Compound & System & Method & Remark & Bader charge on Zr at the site of attack [e] & Bader effective charge of the departing O atom [e] \\
\hline
Zr$_{2}$Al$_{2}$O$_{7}$ (amorphous) & reaction Zr-O + HCl → Zr-Cl + H-O of one molecule with one Zr-O bond, at one 2.06 Å bond picked for a low transition state, with the attacked Zr bonded to 7 O, and the leaving O to 1 Al and 2 Zr at angles of 101° and 137° to the bond, before the molecule comes & r²SCAN+rVV10 & a learned potential made the glass & 2.66 & -1.43 \\